DFT results

A zirconium interstitial (Zrᵢ) in silicon (charge +1, spin 3/2, about Td symmetry, nucleus: Si with 4 Si at 2.32 to 2.35 Å, 4.84 Å from the atom with the most spin, mean of 4 alike) was studied in DD-PBE0 on HSE06 geometries, where its net spin on the atom (in its Voronoi cell) equals 0.018 electrons. The hydrogen-vacancy pair (Hᵢ–V_{Si}) in beta-silicon carbide (3C polytype, charge -1, spin 1, about C3v symmetry, nucleus: Si with 4 C at 1.83 to 1.91 Å, 1.83 Å from the atom with the most spin, mean of 6 alike) was studied in PBEsol on HSE06 geometries, where its net spin on the atom (in its Voronoi cell) equals 0.013 electrons.